## Ir3Rh (1 0 0) [#139], 3.8 Å thin film
r²SCAN results
surface energy: 3.0 J/m²

## CrInS3 [#36]
r²SCAN results
remark: doubtful: it includes the strain energy of another functional's geometry
formation energy: -0.9 eV per atom

## AlSc2Si2 [#12], Ge substituting for Si (Ge_Si), substitution level 1/12
PBEsol results
density of states within about 0.4 eV of the Fermi level: 0.479 states/eV per atom

## GaHSiSr (11-20) [#156], 8.3 Å thin film
PBEsol results
computed smallest direct gap: 0.665 eV

## Ga3Ge2O14Pb3Sb [#150], Sc substituting for Pb (Sc_Pb), substitution level 1/6
r²SCAN+rVV10 results
substitution energy: -3.2 eV

## roterbärite (BiCuPdSe3), (0 1 0) surface, 4.0 Å thin film
PET-MAD-S 1.6 (machine-learned potential) results
surface energy: 0.5 J/m²

## 3R-gallium monoselenide, Ti substituting for Se (Ti_Se) (site 1 of 2), substitution level 1/14
HSE06 results
remark: doubtful: it includes the strain energy of another functional's geometry
substitution energy: 3.7 eV

## Ge3S2Se2Sn3Te2 [#8]
PBEsol results
mean distance from Se to its 3 nearest neighbours: 2.770 Å
mean distance from S to its 3 nearest neighbours: 2.687 Å

## GePdS3 [#36]
PBEsol+DMFT results
largest lasting moment of a d shell in the paramagnet: 0.000 μB
largest instantaneous moment of a d shell: 0.839 μB

## GaTiZnZr [#119], Sc substituting for Zr (Sc_Zr), substitution level 1/8
MACE-MPA-0 (machine-learned potential) results
substitution energy: 0.0 eV

## AlBNP (11-20) [#156], 6.3 Å thin film
BEEF-vdW results
remark: doubtful: it includes the strain energy of another functional's geometry
surface energy: 1.3 J/m²

## MoNb11 [#12], neutral Nb monovacancy (V_Nb) (site 4 of 5), supercell of 36 atoms
r²SCAN results
density of states within about 0.4 eV of the Fermi level: 1.245 states/eV per atom

## HfTiGe2O8 [Imm2], neutral O vacancy (site 1 of 4), 24-atom cell, from the pure elements
PBEsol results
formation energy: 4.5 eV

## BaIrP [#198], Sb substituting for P (Sb_P), substitution level 1/16
HSE06 results
density of states within about 0.4 eV of the Fermi level: 0.246 states/eV per atom

## Ba2CaSnTe4 [P2/m], neutral Ca vacancy, 32-atom cell, from the pure elements
optB88-vdW results
remark: doubtful: it includes the strain energy of another functional's geometry
formation energy: 5.6 eV

## InScZr4 (0 1 0) [#65], 7.1 Å thin film
r²SCAN+SOC results
remark: doubtful: it includes the strain energy of another functional's geometry
surface energy: 2.0 J/m²

## Ga4S3Se [#12], nanosheet, 1 layer thick
HSE06+D3 results
cleavage energy: 0.2 J/m²

## Al6PtRh5 [#12], Ge substituting for Al (Ge_Al) (next to 6 Al, 2 Pt and 6 Rh), substitution level 1/18
r²SCAN results
substitution energy: 2.0 eV

## Li2S2SeSn [#36]
r²SCAN results
volume: 23 Å³ per atom

## theta-Al2Cu [#140], Mg substituting for Cu (Mg_Cu), 6.25% Mg substitution
r²SCAN results
lattice constant a: 6.058 Å
lattice constant c: 4.791 Å
mean distance from the doped site to its 10 nearest neighbours: 2.653 Å
change in volume per atom: 1.781 %

## Hf2N4VZr (11-20) [#160], 4.7 Å thin film
HSE06 results
density of states within about 0.2 eV of the Fermi level: 0.213 states/eV per atom

## VMo2CrN4 [P3m1], Ta substituting for V, 1 in 4
HSE06 results
density of states within about 0.4 eV of the Fermi level: 0.222 states/eV per atom
spin polarisation near the Fermi level: -1.78 %
net spin moment of the cell: 5.798 μB
largest spin moment on one atom: 2.290 μB

## Co3GaGe2 [P6/mmm], neutral Ge vacancy, 36-atom cell
r²SCAN+rVV10 results
remark: doubtful
net spin moment of the cell: 8.723 μB

## HKSn [#2], In substituting for Sn (In_Sn), substitution level 1/12
TM results
net spin moment of the cell: 0.999 μB
largest spin moment on one atom: 0.127 μB

## As4Te3 [#12]
rev-vdW-DF2 results
volume: 26 Å³ per atom

## trizinc dinitride [#206], As substituting for N (As_N) (site 2 of 2), substitution level 1/16
r²SCAN results
computed gap between filled and empty levels: 0.000 eV

## Sb2SSeTe, neutral S vacancy (site 1 of 2) in a sheet, 20-atom cell
LDA results
electron affinity: 4.6 eV

## Au2F8Mg [#12], Cl substituting for F (Cl_F) (site 1 of 3), substitution level 1/24
r²SCAN+D4 results
remark: doubtful: it includes the strain energy of another functional's geometry
substitution energy: 1.7 eV

## Ag2Se3Sn [#43], Cd substituting for Ag (Cd_Ag) (site 1 of 3), substitution level 1/8
LDA results
computed widest gap near the Fermi level: 0.315 eV
computed gap between filled and empty levels: 0.000 eV
lab value: undoped Ag2Se3Sn (phase not stated): band gap = 0.81 eV (293 K, photoelectric gap, photoconductivity)

## BeCdHgS3 [#156]
vdW-DF3-opt1 results
electron effective mass: 0.12 electron masses

## Cu4ScYZr6 [#107]
AM05 results
remark: doubtful: it includes the strain energy of another functional's geometry
formation energy: -0.1 eV per atom

## Au4Cu3 [#139]
EAM (force field) results
remark: doubtful: it relaxed to a cell whose proportions differ from the given one's by over 8%; without LO-TO splitting
highest zone-center phonon: 239 cm⁻¹